B on C's site next to vanadium (V, which isn't a vacancy) on Si's site in 4H-SiC (space group P63mc) (4H polytype, charge -1, spin 1/2, on the quasi-cubic site of C and the quasi-cubic site of Si, about Cs symmetry, nucleus: V with 3 C at 1.97 to 1.98 Å and 1 B at 2.00 Å, part of the defect and with the most spin) was studied in r2SCAN on HSE06 geometries (remark: transition-metal guests' couplings missed their lab check; a mean over unlike nuclei or directions; sensitive to the k-mesh; the orbital term is left out, and may be large), where its isotropic part of the ⁵¹V A tensor equals -2.54 MHz and its b(⁵¹V) (A$_{∥}$ = a + 2b) equals -74.5 MHz.